SiO₂ on 4H-SiC(0001) and (000-1), Si atom (bonded to 3 O at 1.58 to 1.59 Å and 1 F at 1.69 Å; bonded to the added F; 2.6 Å into the amorphous SiO2 from the interface at the Si face (0001) of 4H-SiC) at an O vacancy with added F (charge +1; 0.9 Å into the amorphous SiO2 from the interface at the Si face (0001) of 4H-SiC) in a stack; PBEsol ΔSCF on HSE06 geometries (remark: atoms' shifts narrowly missed their lab check; one small model of the interface; the frozen core made Si's shifts 12% too large in test molecules; includes this model's interface dipole); core-level Si 2p binding-energy shift (relative to the mean line inside the 4H-SiC without the defect) 3.85 eV; initial-state part of the Si 2p shift (relative to the mean line inside the 4H-SiC without the defect) 2.41 eV; final-state (screening) part of the Si 2p shift (relative to the mean line inside the 4H-SiC without the defect) 1.44 eV